compound	functional	result
gaseous MgCl(NEt2)	PBE0-D3(BJ)	Mg-Cl distance (centre to ligand) 2.187 Å; Mg-N distance (centre to ligand) 1.894 Å; intrinsic atomic orbital charge on the central Mg 1.59 e; Bader charge on the central Mg 1.68 e
gaseous MgCl	PBE0-D3(BJ)	Mg-Cl distance (centre to ligand) 2.211 Å; intrinsic atomic orbital charge on the central Mg 0.87 e; Bader charge on the central Mg 0.87 e